Calculated properties

We ran DFT-r2SCAN on Ca3RuInP4 (Cm) and found that its net magnetic moment μ is 0.0 μB/atom.
When Mn2RhPt (Pmmm, No. 47) is calculated with DFT-r2SCAN, the crystal density is 11.93 g/cm3, the ΔE vs. competing phases is 7 meV per atom, the cohesive energy Ec is 4.99 eV/atom and the total DOS at the Fermi energy is 0.85 per eV per atom.
We ran the RPA on the bulk modulus (on r2SCAN's orbitals) on YAuZn4 (P-6m2, No. 187) and found that its random phase approximation (RPA) bulk modulus B is 93 GPa.
When Mn5O8 (P4_332, No. 212) is calculated with r2SCAN+U, the bulk elastic modulus is 147 GPa.
We ran DFT-r2SCAN on MgPt3O4 (Cmmm, No. 65) and found that its shear modulus of elasticity is 42 GPa and its tensile modulus is 118 GPa.
When V6WO12 (R-3) is calculated with DFT-HSE06, the computed minimum direct energy gap is 2.05 eV.
We ran PBEsol+DMFT at 600 K on Ba3Sr4Hf6V2As2O17 (I4/mmm) (double counting: following, bands: pbesol, kelvin: 600) and found that its percentage of magnetic-ion-derived states at the poorer edge of the DMFT gap Eg, reported as 0 if Eg is zero or set by a wide band is 0.00 %.
When AcS2 (P-1) (start: r²SCAN) is calculated with derived from DFT (r2SCAN), the r2SCAN mean-field band gap underlying one-shot GW is 0.98 eV.
We ran r2SCAN+rVV10 on the (105) surface of CsFeTe2 (I-4m2) and found that its surface energy σ is 0.4 J/m2.
We ran DFT-HSE06 on B6As (Pmna, No. 53) and found that its computed E_gap is 1.7 eV. When B6As (R-3m) is measured, the band gap is 3.47 eV.
When Mn4CoSiB2 (Amm2) is calculated with DFT-r2SCAN, the largest atomic magnetic moment is 3.13 μ_B, the magnetic polarization J is 1.75 T, the absolute value of the spin polarization at EF is 15 % and the energetic preference for ferromagnetism over the lowest-lying alternative ordering is 12 meV per magnetic atom.
We ran r2SCAN+U on SrFeO(BO3) (Pnma, No. 62) and found that its largest atomic magnetic moment is 3.90 μ_B, its magnetic polarization J is 0.00 T and its energetic preference for ferromagnetism over the lowest-lying alternative ordering is -61 meV per magnetic atom.
When CsCl-type HfCo is calculated with DFT-r2SCAN, the largest atomic magnetic moment is 1.44 μ_B, the magnetic polarization J is 0.35 T, the absolute value of the spin polarization at EF is 63 % and the energetic preference for ferromagnetism over the lowest-lying alternative ordering is 34.1 meV per magnetic atom.
We ran DFT-r2SCAN on LaCo2As2 (I4/mmm, No. 139) and found that its shear modulus of elasticity is 55 GPa and its tensile modulus is 140 GPa.
We ran r2SCAN+U on Cu3WO5 (P2_1/m, No. 11) and found that its crystal density is 5.63 g/cm3 and its ΔE vs. competing phases is 141 meV per atom.
When Co3TiS5 (Cm, No. 8) is calculated with r2SCAN+rVV10, the largest atomic magnetic moment is 1.93 μ_B, the magnetic polarization J is 0.00 T, the absolute value of the spin polarization at EF is 0.00 % and the energetic preference for ferromagnetism over the lowest-lying alternative ordering is -136 meV per magnetic atom.
We ran r2SCAN+rVV10 on VPt2Sb3 (P63/mmc) and found that its crystal density is 10.80 g/cm3, its ΔE vs. competing phases is 162 meV per atom, its cohesive energy Ec is 4.63 eV/atom and its total DOS at the Fermi energy is 0.44 per eV per atom.
When KGd4H3Br8 (P-6m2, No. 187) is calculated with DFT-r2SCAN, the formation enthalpy is -1.7 eV/atom.
We ran DFT-r2SCAN on Y2RuO5 (P6_3/mmc, No. 194) and found that its formation enthalpy is -2.7 eV/atom.
We ran r2SCAN+rVV10 on VTe2 (P-3m1, No. 164) (element: Fe) and found that its computed band gap after filling with iron is 0.00 eV.
We ran HSE06, with r2SCAN's spin-orbit correction on ZnGa2Al2As4S (R3m, No. 160) (light: 638, lifetime: 1, gap: HSE06, bands: semilocal) and found that its computed cell absorber Eg is 1.57 eV.
When SnTa4WO14 (Cc) (no spin) is calculated with r2SCAN+rVV10, the volume is 12 Å3/atom.
We ran PBEsol+DMFT at 600 K, paramagnetic on α-Fe2O3 (R-3c, No. 167) and found that its max. local √⟨m_z²⟩ (DMFT) is 4.73 μ_B, its largest screened local moment along one axis from paramagnetic DMFT is 4.71 μ_B and its Eg (DMFT, paramagnetic) is 4.0 eV. Experimentally, it has a band gap of 2.3 eV (hematite, 298 K, n-type).
We ran G₀W₀@r2SCAN (with r2SCAN's spin-orbit coupling added) on K2PtAs2 (Cmcm) and found that its computed G0W0+SOC direct band gap is 0.95 eV and its computed G0W0+SOC direct–fundamental gap difference is 0.01 eV.
When L10 TiGa (P4/mmm, No. 123) is calculated with DFT-r2SCAN, the crystal density is 6.33 g/cm3, the cohesive energy Ec is 4.29 eV/atom and the total DOS at the Fermi energy is 0.611 per eV per atom.
When Nb2SiC (P6_3/mmc, No. 194) is calculated with DFT-r2SCAN, the formation enthalpy is -0.6 eV/atom.
We ran DFT-r2SCAN on Zr5Pt3C (P6_3/mcm, No. 193) and found that its bulk elastic modulus is 172 GPa.
When ZrMn2Fe6 (I4_1/amd, No. 141) is calculated with DFT-r2SCAN, the net magnetic moment μ is 2.3 μB/atom.
We ran r2SCAN+rVV10 on the (11-20) face of Ca3LaSb3 (R3c, No. 161) and found that its surface energy σ is 0.9 J/m2.
We ran r2SCAN+rVV10 on Al3CO2 (P3, No. 143) and found that its volume is 10 Å3/atom.
When ScW2 (Fd-3m, No. 227) is calculated with DFT-r2SCAN, the net magnetic moment μ is 0.0 μB/atom.
We ran DFT-HSE06 on SrCoN (Cmcm, No. 63) and found that its computed E_gap is 0.7 eV.